Calculated properties

BeAu2GeSe4 [Ama2, orthorhombic] by DFT (LDA) => density of states within about 0.4 eV of the Fermi energy 0.402 states/eV per atom